According to HISS, Ge on Ga's site with added H near the interface of Al2O3 on GaN(0001) (d = 3.5 Å into GaN, interface 1: Ga-polar GaN(0001)/Al2O3) (remark: one site in one model; one charge is only metastable; the passivant doesn't stay bonded at the defect; its depth differs with its charge; the same calculation in HSE06 missed its lab check) has a transition level above valence band of GaN (+2/+1) of 4.84 eV.